Calculations on Va(Fe)^0 in full-Heusler Fe2VSi with DFT-r2SCAN yield a vacancy-induced Δμ_tot of 2.07 μB.

Calculations on Va(Nb)^0 in Hf1 Nb2 Os2 Ta2 W12 (C2/m) with DFT-r2SCAN yield a vacancy-induced Δμ_tot of 0.00 μB.